First-principles data

## SrAg2In (F-43m)
hybrid DFT (HSE06) results
remark: doubtful
average Fermi velocity: 7.077 10⁵ m/s

## Ni2CuGa (P4/mmm), [110]–[001] shear strain: +2.25%
r2SCAN+SOC results
remark: doubtful
average Fermi velocity: 3.949 10⁵ m/s

## W2RuAg (Cmmm)
optB88-vdW results
remark: doubtful
average Fermi velocity: 4.446 10⁵ m/s

## Ti3Te (Pm-3m)
hybrid DFT (HSE06) results
remark: doubtful
average Fermi velocity: 2.901 10⁵ m/s